With HSE, we obtain for Sc3Zn2Cd [No. 123] a computed band gap of 0.00 eV.
Calculations on sodium carbide (NaC) [No. 189] with DD-PBE0 yield a computed band gap of 6.08 eV.
With HSE, we obtain for HfTiN [No. 129] a computed band gap of 0.00 eV.
Calculations on Pd2AuZn3 [No. 123] (under biaxial strain of +1.5% in the (001) plane) with HSE yield a computed band gap of 0.00 eV.